DFT results

## the reaction CH3OH* → CH3O* + H* on Mo(110) precovered with 6.2 I per nm², 1.12 nm² cell
RPBE//rev-vdW-DF2 results
reverse activation barrier from the separately adsorbed products: 1.59 eV
energy of the transition state less that on the clean surface, both relative to the gas: 0.73 eV